Calculated properties

At the B3LYP-D4/C-PCM level, the second transition state of W-O bond breaking during aqueous etching of WO3 with HF (modeled by the WO2(OH)-OWO2OH cluster) (3 further explicit waters, etchant at 1 mol/L, a path on which the metal first binds the new group; at this point: H transfer) shows a length of the W–O bond to the leaving group of 1.904 Å and an absolute value of the imaginary frequency of 643 cm-1.